Computed values

Formula	Symmetry	System	Functional	Remark	Result
GaAs	F-43m	under a constant hydrostatic pressure of 4 GPa, in tension along [111], other stresses relaxed, stress and strain counted from the hydrostatic state	DFT (r2SCAN)	-	stiffness of the softest long-wavelength acoustic wave (at 15% tensile strain) 19.0 GPa
C	Fd-3m	in tension along [221], other stresses relaxed	DFT (r2SCAN)	-	stiffness of the softest long-wavelength acoustic wave (at 12.5% tensile strain) 130.9 GPa
Ga<sub>2</sub>O<sub>3</sub>	C2/m, no. 12	β-Ga2O3 structure, b < c < a, β = 104°, uniaxial tensile stress along [001]	DFT (r2SCAN)	-	stiffness of the softest long-wavelength acoustic wave (at 7.5% tensile strain) 18.4 GPa
RuAl	Pm-3m, no. 221	constant hydrostatic P = 8 GPa, tension ∥ [100], other σ<sub>ij</sub> relaxed, σ and ε referenced to the state under P alone	DFT (r2SCAN)	-	stiffness of the softest long-wavelength acoustic wave (at 15% tensile strain) 59.6 GPa
Ir	Fm-3m, no. 225	[210] tensile deformation with full transverse and shear relaxation	DFT (r2SCAN)	past the first instability in r2SCAN	stiffness of the softest long-wavelength acoustic wave (at 8.8% tensile strain) 49.9 GPa
WSi<sub>2</sub>	I4/mmm, no. 139	C11b structure, uniaxial tension along [001], all other stress components relaxed	DFT (r2SCAN)	-	stiffness of the softest long-wavelength acoustic wave (at 5% tensile strain) 160.0 GPa; stiffness of the softest long-wavelength acoustic wave (at 7.5% tensile strain) 131.4 GPa
SiO<sub>2</sub>	P3<sub>1</sub>21, no. 152	α-quartz phase, tensile loading in the [2-1-10] direction, remaining stresses relaxed to zero	DFT (r2SCAN)	past the first instability in r2SCAN	stiffness of the softest long-wavelength acoustic wave (at 35% tensile strain) 16.7 GPa
MoSi<sub>2</sub>	I4/mmm, no. 139	C11b-type, stress-relaxed [100] tensile test, constant hydrostatic P = 8 GPa, stress and strain referenced to the unstretched crystal at P	DFT (r2SCAN)	past the first instability in r2SCAN	stiffness of the softest long-wavelength acoustic wave (at 15% tensile strain) 65.0 GPa